First-principles data

Formula & Symmetry & System & Functional & Remark & Result \\
\hline
shorted FeCAP made of (001)-oriented Pca21 Hf0.5Zr0.5O2 and W(110) electrodes & - & 8 cation planes thick, ordered alloy, bcc W strained to fit the film, single domain, polarization counted from cubic fluorite, with Si in place of all the outermost cations at its top interface & LDA on r2SCAN+rVV10 geometries & not checked against measurements; an interface reacted; such voltages were far off in lab checks, mostly with the wrong sign & built-in voltage (top electron barrier minus bottom, at zero displacement field) -0.27 V \\
the gas-phase dissociative electron attachment e⁻ + BiF → Bi⁻ + F & - & - & ωB97M-V//ωB97X-D3(BJ) & not checked against measurements & thermochemical threshold energy at 0 K 2.82 eV \\
Ga-substituted Si3Ge (P-4m2, 1.04% of Si atoms replaced, dopant density 3.8×10²⁰ cm⁻³) & - & ordered alloy, periodic array of neutral dopants, site beside 2 Si and 2 Ge, at the undoped r2SCAN lattice, site symmetry mm2, no spin-orbit coupling & LAK on r2SCAN geometries & the same calculation in HSE06 missed its lab check; another form is close in energy, and other methods may prefer it & optical effective mass along c (undoped host with as many holes in rigid bands) 0.338 m_e; optical effective mass perpendicular to c (undoped host with as many holes in rigid bands) 0.341 m_e \\
surface Si vacancy on Si/Ta-terminated Ta2Si(110) (CuAl2 structure) & - & unreconstructed surface, lowest-energy termination & RPBE + transition-state theory with r2SCAN vibrations & the same calculation in r2SCAN missed its lab check on pure metals' adatoms; its lowest form is Ta vacancy plus Ta on Si's site; this ideal face wouldn't be stable in equilibrium & log10 of the defect's own diffusion coefficient in cm²/s at 300 °C (across [001]) -17.5; log10 of the surface mass-transport diffusivity δD in cm³/s at 100 °C (across [001], stoichiometric crystal) -51.7; log10 of the surface mass-transport diffusivity δD in cm³/s at 300 °C (across [001], stoichiometric crystal) -36.6; log10 of the surface mass-transport diffusivity δD in cm³/s at 400 °C (across [001], stoichiometric crystal) -32.4 \\
water attack on the SiN_x model cluster Si(NH2)2F-NHSiH3 in the aqueous phase with rupture of the Si–N bond & - & in neat water with 6 additional explicit waters, associative route & PBE0-D3(BJ)/SMD//B3LYP-D4 & this method missed its lab check; ωB97M-V's Si-N barriers are far below those from measured etch rates & Gibbs energy barrier at 25 °C (largest rise from the reactants or any minimum reached first) 49.7 kJ/mol; log10 of the Eyring rate per bond in s⁻¹ (25 °C, in pure water) 4.1 \\
C2H4/Rh(111) adsorption system & - & - & detailed balance with unit sticking on rev-vdW-DF2 & this method missed its lab check on binding energies & log10 of the desorption rate constant in s⁻¹ (200 °C) 3.3; log10 of the desorption rate constant in s⁻¹ (300 °C) 5.4; log10 of the desorption rate constant in s⁻¹ (400 °C) 6.9 \\
the gas-phase dissociative ionization e⁻ + MoCl2(NMe2) → MoCl(NMe2)⁺ + Cl + 2 e⁻ & - & - & PBE0-D3(BJ)//ωB97X-D3(BJ) & not checked against measurements & thermochemical threshold energy at 0 K 11.16 eV \\
amorphous indium zinc oxide with an atomic In:Zn ratio of 1:2 & - & O atom (bonded to 2 In and 2 Zn; 3.27 Å from the defect) at interstitial H (charge +1; as a hydroxyl; nearest metals Zn at 2.3 Å, In at 2.6 Å, In at 2.8 Å, In at 2.9 Å and Zn at 3.2 Å) & r2SCAN & such values missed their lab check; a learned potential made the glass & quadrupole coupling C_Q of ¹⁷O -1.31 MHz; field-gradient asymmetry η 0.61 \\
4.5×10²⁰ cm⁻³ N-doped SiC (polytype 3C, F-43m, C-site dopant fraction 0.926%) & - & neutral dopants in a periodic supercell, undoped r2SCAN lattice parameters, without SOC & LAK on r2SCAN geometries & not checked against measurements & number of free electrons per dopant 1 \\
IrAl & Pm-3m, cubic & P_i, most stable position, P coordination: 2 Al + 4 Ir & r2SCAN & the real crystal is probably full of vacancies, unlike this ideal one & Bader charge of P -0.99 e; Bader volume of P 14.0 Å³ \\
gas-phase dissociation Hf(NMe2)3(OiPr) → Hf(NMe2)2(OiPr) + NMe2 & - & - & PBE0-D3(BJ)//ωB97X-D3(BJ) & not checked against measurements & bond dissociation energy at 0 K 3.91 eV \\
gaseous YH2(NH2) & - & name: amidodihydridoyttrium & ωB97M-V without VV10//ωB97X-D3(BJ) & - & dipole moment 2.14 D \\
atomic F adsorbed on Ge(111), with one Cl on each top Ge atom & - & areal density of adsorbates: 0.80 nm⁻² & r2SCAN+rVV10 & the gap nearly closes, so it's sensitive to the cell and method & shortest bond from adsorbate F to surface Ge 1.80 Å \\
the aqueous cleavage of the Hf-O bond of Hf(OH)3-OHf(OH)3 (a cluster model of HfO2) by HBr & - & 3 further explicit waters, etchant at 1 mol/L, its parts already together, a path on which the metal first binds the new group & B3LYP-D4/C-PCM & this method missed its lab check; the metal has fewer neighbors than in many solids, so may react far more easily than its film; the metal may hold too few waters; ωB97M-V's barriers on metals are below measured ones; forms with a further bridge, which can be much lower, were left out & Gibbs energy rise at 25 °C (between the two points that set ωB97M-V's barrier) 45.7 kJ/mol \\
antimony in place of an nickel atom in amorphous Zr61Ni39 & - & sample mean, one value per site & PBEsol on r2SCAN geometries & not checked against measurements; a learned potential made the glass; only 2 sites gave a value & substitution energy (against bulk Sb and bulk Ni) -0.43 eV \\
gaseous Sc(SH)2⁺ & - & singlet, cation of: bis(sulfanyl)scandium & ωB97X-D3(BJ) & - & Hirshfeld charge on the Sc atom 1.02 e; Hirshfeld charge on each sulfanyl ligand -0.02 e \\
the reaction Ta(HBr)(NH2)Br* → Ta(NH2)Br* + HBr* on N-terminated ε-TaN(10-11) & - & - & optB88-vdW//rev-vdW-DF2 & this method puts whole depositions too far uphill & reaction energy (each species adsorbed separately) -0.45 eV \\
Zr & P63/mmc & Ni migration by the interstitial mechanism & optB86b-vdW on r2SCAN geometries & not checked against measurements & solution energy at the highest saddle (against bulk Ni) 0.93 eV \\
Si substituting for Co at the coincidence interface of Si-terminated CoSi2(111) with Si-terminated 3C-SiC(111) & - & 1 antisite/1.10 nm², 9:13 surface-cell match, twist angle 13.9°, strain in SiC of 1.5% and 1.5% & PBEsol & not checked against measurements; an idealized interface, with no sites tried inside the SiC & segregation energy from a substitutional site in bulk CoSi2 (negative if bound) (most stable site) -0.23 eV \\
amorphous SiO2 with 4.1 OH/nm² & - & band of the scissor of CH2 bonded to C and Si (one mode per cell) at the reacting site after the step O-H* + Si(nPr)(OMe)3 → O-Si(nPr)(OMe)2* + MeOH, A_cell = 1.5 nm² & rev-vdW-DF2 & not checked against measurements; one small patch, and a learned potential made the glass; the product may have lower forms & infrared intensity (per cell, field normal to the surface) 2.2 km/mol \\
Hf(NMe2)4 adsorbed on Si0.5Ge0.5(100)-(2×1), with one H on each dimer atom & - & intact molecule, surface coverage 0.82 nm^-2 & r2SCAN+rVV10 & one random arrangement of the alloy & net Bader charge on the adsorbate 0.00 e; vacuum level shift on adsorption -0.25 eV \\
bulk solid phase of LaF3 & P-3c1 & etch reaction LaF3(s) + 3 Hhfac(g) → La(hfac)3(g) + 3 HF(g) & HSE06-D3(BJ)//r2SCAN+rVV10 & only r2SCAN+rVV10 has a lab check's verdict & overall reaction energy per atom removed 3.08 eV \\
phosphosilicate glass with one P to eight Si (modelled as Si32P4O74) & - & one NH3 molecule & transition-state theory on r2SCAN+rVV10 & not checked against measurements; the glass is a bond-switching model; uncertain by an order of magnitude or more; a real film may be far more permeable; in some cells a lower path may be missing & log10 of the permeability in mol/(m s Pa) (dilute gas, 200 °C, median over 5 cells) -18.4; log10 of the permeability in mol/(m s Pa) (dilute gas, 400 °C, median over 5 cells) -17.7; log10 of the permeability in mol/(m s Pa) (dilute gas, 900 °C, median over 5 cells) -16.9 \\
elementary step CH3CNC* → CH3C* + CN* on Ni-terminated δ-phase Ni2Si(100) (b < a < c setting) & - & - & rev-vdW-DF2 & this method missed its lab check & activation barrier from the adsorbed reactant 0.72 eV \\